Computed values

Formula	Space group	Theory	Result
triclinic NaTlB2S6	P-1	r²SCAN+rVV10	density 3.57 g/cm³; energy above competing phases 22 meV/atom; cohesive energy 4.03 eV/atom
orthorhombic CaSiP2	Fdd2	r²SCAN+rVV10	density 2.50 g/cm³; cohesive energy 4.34 eV/atom